DFT results

Compound & Space group & Case & Functional & Work function Φ [eV] \\
\hline
Hf3AlN & Cmcm & (130) surface & r²SCAN+rVV10 & 4.01 \\
RhNiP(111) slab & No. 129 & no spin & DFT-r2SCAN & 5.05 \\
Sc$_{3}$As$_{2}$S(103) slab & No. 71 & - & DFT-PBEsol & 3.61 \\
Bi$_{2}$Sc$_{3}$S(010) slab & No. 71 & - & DFT-r2SCAN & 3.56 \\